Calculated properties

Within DFT-LDA, Ge$_5$SSe$_3$Te(11$\bar{2}$0) surface in R3m (5.9 Å film) is found to have an IP of 5.33 eV.
Within hybrid DFT (HSE06), NaTlO$_2$(101) surface in I4$_1$/amd (8.5 Å film) is found to have an IP of 5.41 eV.
A 2D form of HfSn$_4$SSe$_9$ in Cm (2 layers) was studied in EV93 (remark: doubtful), where its IP equals 5.52 eV.
Within rVV10, a sheet of HfZrSSe3 in Cm (3 layers) (remark: doubtful) is found to have an IP of 5.83 eV.
A 2D form of ZrSeHI in R3m (1 layer) was studied in r2SCAN+D3(BJ) (remark: doubtful), where its IP equals 4.74 eV.
Within PBEsol+D3(BJ), HgSnS(010) surface in P2$_1$/m (11.9 Å film) is found to have an IP of 4.24 eV.
AgBr$_3$(11$\bar{2}$0) surface in R$\bar{3}$m (8.4 Å film) was studied in SCAN, where its IP equals 6.62 eV.
A neutral missing Cl atom in a sheet of CuC$_4$N$_2$H$_4$Cl$_2$ (26-atom cell) was studied in DFT (r2SCAN) (remark: doubtful), where its IP equals 3.98 eV.